Simulation summary

Task: estimate the rev-vdW-DF2 result for substitutional defect Si_In in an unsupported InSe sheet one monolayer thick (remark: depends on the cell's size; a lower bound, as the guest's own compounds aren't counted; not checked against measurements).
Answer: neutral defect formation energy (In-rich, Si from diamond-structure Si) 1.23 eV and neutral defect formation energy (Se-rich, Si from diamond-structure Si) 0.35 eV

Q: What does harmonic transition-state theory on r2SCAN+rVV10//rev-vdW-DF2 give for *(CH3)3CN → *CH3C(CH2)(CH3)N + *H over W(110) (remark: the same calculation in rev-vdW-DF2 missed its lab check on barriers)?
A: The base-10 logarithm of the forward reaction rate constant in s⁻¹ at 200 °C is 5.0, the base-10 logarithm of the forward reaction rate constant in s⁻¹ at 300 °C is 6.4, the base-10 logarithm of the forward reaction rate constant in s⁻¹ at 400 °C is 7.3 and the 300 °C reverse rate constant per site at unit coverages, log10(k/s⁻¹) is 1.7.

Q: What does ωB97M-V//ωB97X-D3(BJ) give for gaseous PH(NHMe)2 (name: bis(methylamino)phosphine)?
A: The ΔE for cation relaxation from the neutral equilibrium structure is -1.02 eV.

Q: What does r2SCAN-D4//ωB97X-D3(BJ) give for the gas-phase dissociative electron attachment e⁻ + Ta(NEt)H3 → Ta(NEt)H2 + H⁻ (remark: not checked against measurements)?
A: The E_th (thermochemical, 0 K) is 2.65 eV.

Task: estimate the RPBE on r2SCAN+rVV10 geometries result for the Ru/o-Hf0.5Zr0.5O2/Ru stack in short circuit ((111)-oriented Pca2_1 film, (0001)-oriented metal) (6 cation planes thick, ordered alloy, hcp Ru strained to fit the film, abrupt single-domain model, polarization counted from cubic fluorite, with W in place of all the outermost cations and 1 O added for each outermost cation at its top interface, at the top electrode) (remark: the same calculation in r2SCAN+rVV10 missed its lab check; includes any change in the interface's bonding).
Answer: electron barrier with polarization pointing away from the electrode minus that with it pointing toward the electrode 0.32 eV

Q: What does rev-vdW-DF2//r2SCAN+rVV10 give for an inhibitor layer of trimethoxy(propyl)silane (bound by Si(nPr)(OMe)3 + H* → SiC5H13O2* + CH4O) on a-HfO2 slab with 6.7 surface OH per nm² (1.19 nm² supercell) (remark: r2SCAN+rVV10 missed its lab check on layers' densities and losses; one patch of a glass that a learned potential made)?
A: The differential reaction energy per molecule between coverages of 0 and 0.8 nm⁻² is -0.85 eV, the differential reaction energy per molecule between coverages of 0.8 and 1.7 nm⁻² is -0.91 eV, the differential reaction energy per molecule between coverages of 1.7 and 2.5 nm⁻² is -0.37 eV and the differential reaction energy per molecule between coverages of 2.5 and 3.3 nm⁻² is 0.60 eV.

Q: What does r2SCAN+rVV10 give for tetragonal (P42/nmc) ZrO2 with Ge on 6.25% of the cation sites (clamped to the polar phase's (001) plane at -3% biaxial strain, in its own lowest orientation, one quasi-random Zr30Ge2O64 cell) (remark: this method missed its lab check)?
A: The ΔE relative to the polar Pca2_1 film is -48.8 meV per formula unit.

Task: estimate the optB88-vdW//rev-vdW-DF2 result for RuH2(PF3)4(ads) → RuH2(PF3)3(ads) + PF3(ads) on RuAl(100) with Al termination (remark: this method puts whole depositions too far uphill; an adsorbate has partly split).
Answer: reaction energy with each species adsorbed separately -2.46 eV

Q: What does HSE06 on r2SCAN geometries give for an In atom (bonded to 6 O; 3.56 Å from the defect) at an O vacancy holding two H (charge 0; as two H on metals; the missing O was bonded to 1 In and 3 Zn; nearest metals Zn at 1.9 Å, Zn at 1.9 Å, In at 2.1 Å, Zn at 2.2 Å and In at 3.6 Å) in a-InGaZnO (In:Ga:Zn = 5:1:6) (remark: such values missed their lab check, which had only other elements; a learned potential made the glass; the sign means little, as η is near 1)?
A: The ¹¹⁵In nuclear quadrupole coupling constant (C_Q) is 177 MHz.

Q: What does r2SCAN+rVV10 give for the reaction [C2H3O2]* + AlMe2(OiPr) → Me* + [C2H3O2]AlMe(OiPr)* (AlMe2(OiPr) = isopropoxodimethylaluminium) at a full inhibitor layer of acetic acid (bound by AcOH → C2H3O2* + ½ H2; 6.7 per nm²) on clean Cu(111) (1.48 nm² supercell) (remark: not checked against measurements; a chelated product may be lower)?
A: The ΔE_rxn (separated reactants → adsorbed products) is -1.98 eV.

Task: estimate the ωB97X-D3(BJ) result for gaseous SiMe2Ph⁺ (singlet, cation of: dimethyl(phenyl)silicon).
Answer: energy of zero-point vibrations 4.523 eV

Q: What does PBE0-D3(BJ)//ωB97X-D3(BJ) give for the insertion Ga(CH3)3(g) + SiF2(g) → Ga(SiF2CH3)(CH3)2(g)?
A: The molar reaction enthalpy Δ_rH at T = 298 K is -172.0 kJ mol⁻¹.